Calculations on a Ga atom (bonded to 5 O at 1.84 to 2.12 Å) in amorphous indium gallium zinc oxide with an atomic ratio of In:Ga:Zn = 5:1:6 (defect-free, melt-quenched sample 1) with HSE06 on r2SCAN geometries (remark: such values missed their lab check; a learned potential made the glass) yield a nuclear quadrupole coupling constant C_Q of ⁷¹Ga of -23.4 MHz.